Simulation summary

At the HISS level, an N vacancy near the interface of Al2O3 on GaN(0001) (6.1 Å into the GaN from interface 2, the N face, (000-1), of GaN against Al2O3, at a site bonded to 4 Ga) (remark: one site in one model; shallow levels aren't counted) shows a stable charge state q at E_F = E_V (GaN) of 3 e and a stable defect charge state at E_F = E_C of GaN of -1 e.

At the HSE06 level, V_N near the interfaces of Si3N4 on polar-terminated GaN (depth 3.9 Å in GaN, interface 1 = Ga-polar (0001) GaN meeting Si3N4, 4 Ga nearest neighbours) (remark: one site in one model; shallow levels aren't counted) shows a stable charge state q at E_F = E_V (GaN) of 3 e and a stable defect charge state at E_F = E_C of GaN of -1 e.

According to TASK, an O vacancy with added F near the interface of SiO2 on the polar faces of GaN (0.7 Å into the amorphous SiO2 from interface 1, the Ga face, (0001), of GaN against SiO2) (remark: one site in one model; shallow levels aren't counted) has a stable charge state q at E_F = E_V (GaN) of 1 e and a stable defect charge state at E_F = E_C of GaN of 0.00 e.

At the TASK level, a vacant N site close to the coherent, pseudomorphic Al0.25Ga0.75N/GaN(0001) interface (1.6 Å into the GaN from its (0001) gallium-face interface with Al0.25Ga0.75N (interface 1)) (remark: one site in one model; shallow levels aren't counted) shows a stable charge state q at E_F = E_V (GaN) of 1 e and a stable defect charge state at E_F = E_C of GaN of -1 e.

At the TASK level, interstitial hydrogen close to the interface between pseudomorphic Al0.5Ga0.5N and GaN(0001) (2.4 Å into the Al0.5Ga0.5N from interface 1, the Ga face, (0001), of GaN against Al0.5Ga0.5N, bonded to 1 N at charge +1, bonded to 2 Al + 1 Ga at charge -1) (remark: one site in one model; shallow levels aren't counted; its depth differs with its charge) shows a stable charge state q at E_F = E_V (GaN) of 1 e and a stable defect charge state at E_F = E_C of GaN of -1 e.